InGaZnO4 quenched into the amorphous state at 270 K ps⁻¹, O atom (bonded to 1 In and 3 Zn; 2.71 Å from the defect) at an O vacancy holding one H (charge -1; as H on metal; the missing O was bonded to 1 In, 1 Ga and 2 Zn; nearest metals Zn at 1.8 Å, In at 2.0 Å, Ga at 2.2 Å, Zn at 2.3 Å and In at 3.4 Å)
functional: r²SCAN
remark: such values missed their lab check; a learned potential made the glass; it may ionize in a larger cell; metals trap two of the electrons, and in HSE06 such forms are almost never as stable as charge +1; includes a lasting rearrangement of the glass
quadrupole coupling C_Q of ¹⁷O: 1.89 MHz
field-gradient asymmetry η: 0.51